First-principles data

BaZn3Sb3 in P63/m / r²SCAN+rVV10 / magnitude of the Zn quadrupole coupling constant 6.96 MHz / highest zero-field quadrupole resonance frequency of the Zn nuclei 2.00 MHz / Vzz(Sb) 10.1 ×10²¹ V/m² / η of the EFG at Sb 0.31 / magnitude of the Sb quadrupole coupling constant 132 MHz / highest zero-field quadrupole resonance frequency of the Sb nuclei 38.9 MHz
RbInSb in C2/m / r²SCAN+rVV10 / magnitude of the In quadrupole coupling constant 85.4 MHz / highest zero-field quadrupole resonance frequency of the In nuclei 13.1 MHz / Vzz(Sb) -10.5 ×10²¹ V/m² / η of the EFG at Sb 0.05 / magnitude of the Sb quadrupole coupling constant 138 MHz / highest zero-field quadrupole resonance frequency of the Sb nuclei 41.2 MHz
RbK2Ag3Bi2 in R-3m / r²SCAN+rVV10 / magnitude of the K quadrupole coupling constant 2.68 MHz / highest zero-field quadrupole resonance frequency of the K nuclei 1.34 MHz / Vzz(Ag) -16.4 ×10²¹ V/m² / η of the EFG at Ag 0.21 / Vzz(Bi) 23.4 ×10²¹ V/m² / η of the EFG at Bi 0.00
LaMgAg2Al2 in P-3m1 / DFT (r2SCAN) / magnitude of the Al quadrupole coupling constant 4.68 MHz / highest zero-field quadrupole resonance frequency of the Al nuclei 1.40 MHz
CaAlGeF in P4/nmm / DFT (r2SCAN) / magnitude of the Al quadrupole coupling constant 0.231 MHz / highest zero-field quadrupole resonance frequency of the Al nuclei 0.069 MHz / Vzz(Ge) -0.52 ×10²¹ V/m² / η of the EFG at Ge 0.00 / magnitude of the Ge quadrupole coupling constant 2.44 MHz / highest zero-field quadrupole resonance frequency of the Ge nuclei 0.407 MHz
Ti3N2S in P63/mmc / DFT (r2SCAN) / magnitude of the S quadrupole coupling constant 6.33 MHz / highest zero-field quadrupole resonance frequency of the S nuclei 3.17 MHz
Ba2SrIn in I-4 / DFT (r2SCAN) / magnitude of the In quadrupole coupling constant 94.0 MHz / highest zero-field quadrupole resonance frequency of the In nuclei 15.4 MHz
SrNiGe in P213 / DFT (r2SCAN) / magnitude of the Ni quadrupole coupling constant 0.620 MHz / highest zero-field quadrupole resonance frequency of the Ni nuclei 0.310 MHz / Vzz(Ge) 10.3 ×10²¹ V/m² / η of the EFG at Ge 0.00 / magnitude of the Ge quadrupole coupling constant 48.8 MHz / highest zero-field quadrupole resonance frequency of the Ge nuclei 8.13 MHz
SrMgSn(PO4)2 in P-1 / DFT (r2SCAN) / magnitude of the Mg quadrupole coupling constant 10.5 MHz / highest zero-field quadrupole resonance frequency of the Mg nuclei 2.95 MHz / Vzz(Sn) -25.1 ×10²¹ V/m² / η of the EFG at Sn 0.18
SrIn3Al in I4mm / DFT (r2SCAN) / magnitude of the Al quadrupole coupling constant 2.70 MHz / highest zero-field quadrupole resonance frequency of the Al nuclei 0.810 MHz
CaLaRhPd in Amm2 / DFT (r2SCAN) / magnitude of the Pd quadrupole coupling constant 103 MHz / highest zero-field quadrupole resonance frequency of the Pd nuclei 27.5 MHz
MnNi4Ga in C2/m / DFT (r2SCAN) / magnitude of the Ga quadrupole coupling constant 3.82 MHz / highest zero-field quadrupole resonance frequency of the Ga nuclei 1.91 MHz
CsLaCdS3 in Cmcm / r²SCAN+rVV10 / magnitude of the La quadrupole coupling constant 30.5 MHz / highest zero-field quadrupole resonance frequency of the La nuclei 6.10 MHz / Vzz(Cd) -9.42 ×10²¹ V/m² / η of the EFG at Cd 0.16
Mg5InAl in C2/c / DFT (r2SCAN) / magnitude of the Al quadrupole coupling constant 10.0 MHz / highest zero-field quadrupole resonance frequency of the Al nuclei 2.98 MHz
CuPdGaO4 in Imma / r²SCAN+U / magnitude of the Ga quadrupole coupling constant 13.8 MHz / highest zero-field quadrupole resonance frequency of the Ga nuclei 7.68 MHz
KCu2TcCl8 in P-1 / r²SCAN+U+rVV10 / magnitude of the Cu quadrupole coupling constant 35.8 MHz / highest zero-field quadrupole resonance frequency of the Cu nuclei 18.7 MHz / Vzz(Tc) -7.34 ×10²¹ V/m² / η of the EFG at Tc 0.33 / magnitude of the Tc quadrupole coupling constant 22.9 MHz / highest zero-field quadrupole resonance frequency of the Tc nuclei 3.78 MHz
NaMnCl4 in C2/c / r²SCAN+U+rVV10 / magnitude of the Mn quadrupole coupling constant 10.5 MHz / highest zero-field quadrupole resonance frequency of the Mn nuclei 2.85 MHz
RuTaO4 in I41md / DFT (r2SCAN) / magnitude of the Ta quadrupole coupling constant 1060 MHz / highest zero-field quadrupole resonance frequency of the Ta nuclei 222 MHz
FrTlBr2 in R-3m / r²SCAN+rVV10 / magnitude of the Br quadrupole coupling constant 3.14 MHz / highest zero-field quadrupole resonance frequency of the Br nuclei 1.57 MHz
RbAl(NH2)4 in P4/n / r²SCAN+rVV10 / magnitude of the Al quadrupole coupling constant 2.87 MHz / highest zero-field quadrupole resonance frequency of the Al nuclei 0.861 MHz / Vzz(N) -6.89 ×10²¹ V/m² / η of the EFG at N 0.73 / magnitude of the N quadrupole coupling constant 3.40 MHz / highest zero-field quadrupole resonance frequency of the N nuclei 3.17 MHz
Sr2Ni3CuSb4 in P-4m2 / DFT (r2SCAN) / magnitude of the Cu quadrupole coupling constant 1.30 MHz / highest zero-field quadrupole resonance frequency of the Cu nuclei 0.648 MHz
C6H8N2OS in P21/c / r²SCAN+rVV10 / magnitude of the S quadrupole coupling constant 34.2 MHz / highest zero-field quadrupole resonance frequency of the S nuclei 18.3 MHz
Ca2Zn15Ga2 in R-3m / DFT (r2SCAN) / magnitude of the Ga quadrupole coupling constant 26.8 MHz / highest zero-field quadrupole resonance frequency of the Ga nuclei 13.4 MHz
CaCuGe2O6 in C2/c / r²SCAN+U / magnitude of the Cu quadrupole coupling constant 86.4 MHz / highest zero-field quadrupole resonance frequency of the Cu nuclei 43.2 MHz / Vzz(Ge) -6.56 ×10²¹ V/m² / η of the EFG at Ge 0.15 / magnitude of the Ge quadrupole coupling constant 31.1 MHz / highest zero-field quadrupole resonance frequency of the Ge nuclei 5.17 MHz